Computed values

formula; symmetry; case; method; adsorption energy of whole H2O in r2SCAN [eV]
(301)-oriented Ni5Rh4 surface; I4/mmm; -; r2SCAN; -0.50
MgPdIn; F-43m; (111) surface; r2SCAN; -0.75
(010)-oriented Nb3C surface; Pmmn; -; r2SCAN; -1.15
(001)-oriented CaScSb surface; I4/mmm; -; r2SCAN; -0.76
(11-23)-oriented Hf3N surface; R-3c; -; r2SCAN; -1.06
(001)-oriented GdCo4Sn6 surface; I-42m; -; r2SCAN; -0.79
(101)-oriented HfTi5C4 surface; C2/m; -; r2SCAN; -1.24
(111)-oriented CeIn2Bi surface; P4/mmm; -; r2SCAN; -0.87